| formula | theory | remark | result |
|---|---|---|---|
| cubic Na(110) contact to monoclinic Ta$_2$O$_5$(111) | r²SCAN+rVV10 with HSE06 band edges | this method failed a lab check: a barrier's change between two metals on one substrate | Schottky barrier to the conduction band 0.323 eV; Schottky barrier to the valence band 4.36 eV |
| PbSnO3/SrZrO3 on SrZr0.25Sn0.75O3(001) | a dielectric-dependent hybrid+SOC | - | ΔE$_v$ (first layer relative to the second layer) 1.10 eV; calculated bandgap of the first layer 3.00 eV; calculated bandgap of the second layer 5.91 eV |